A slab cut parallel to the (100) plane of Ca4GeS5 (thickness t ≈ 9 Å (ordered-cell indices), Zn substitution at the outermost Ca sites) was studied in TM, where its calculated direct band gap equals 2.615 eV.
A neutral S antisite on the Se site (SSe) (site 2 of 3) in Ta2Mo2S5Se3 [P3m1] (48-atom host supercell) was studied in r2SCAN+SOC (remark: doubtful: the cells may differ in a second way, such as a distortion that only some of them made, so their differences needn't come from the stated change), where its near-Fermi-level density of states (DOS, window half-width ≈ 0.4 eV) equals 0.323 states/eV per atom.
SrPdMnGe2 [I-4m2] was studied in LDA+SOC, where its near-Fermi-level density of states (DOS, window half-width ≈ 0.2 eV) equals 0.658 states/eV per atom, its highest spin moment of any atom equals 2.825 μB and its highest atom-resolved orbital moment m_L in absolute value equals 0.006 μB.
Within LDA, the (11-20) surface of ZnInF6 [R-3] (10.5 Å film) is found to have a near-Fermi-level density of states (DOS, window half-width ≈ 0.2 eV) of 1.078 states/eV per atom.
CsHgTlCl6 [P312] was studied in r2SCAN+rVV10, where its calculated band-gap energy equals 2.51 eV.
La2FeGaC [P4/mmm] was studied in vdW-DF-C09, where its magnetic moment equals 0.13 μB/atom.
Within HSE06, a neutral Nb vacancy (next to 2 Nb and 6 Ru) in Nb2Ru [P-3m1] (54-atom cell, Ru-rich) (remark: doubtful: it includes the strain energy of another functional's geometry) is found to have an E_f of 3.23 eV.
The (110) surface of BaIrP [Cmce] (t_film = 9.1 Å) was studied in r2SCAN+rVV10 (remark: doubtful), where its near-Fermi-level density of states (DOS, window half-width ≈ 0.2 eV) equals 0.372 states/eV per atom.
Within HSE06, Mo at the Sc position (MoSc) in wolframite-type ScNbO4 (on 1 of 4 sublattice sites) is found to have a cell length a of 4.789 angstrom, a unit-cell parameter b of 5.695 angstrom, a c of 5.097 angstrom, a mean dopant–neighbour distance over the 6 closest atoms of 2.103 angstrom and a per-atom volume change ΔV/V_0 of 0.217 %.
Within PBEsol+DMFT, Ni7Sn [Fm-3m] is found to have a maximum long-time d-shell magnetic moment in the paramagnetic phase of 0.302 μB and a largest instantaneous d-electron local moment of 1.052 μB.
The (111) surface of Pt3O4 [Pm-3n] (4.8 Å film) was studied in HSE06 (remark: doubtful: it includes the strain energy of another functional's geometry), where its surface formation energy equals 1.92 J/m2.
The (101) surface of CoPd2Al3 [P4/mmm] (t_film = 11.1 Å) was studied in r²SCAN, where its surface formation energy equals 2.04 J/m2.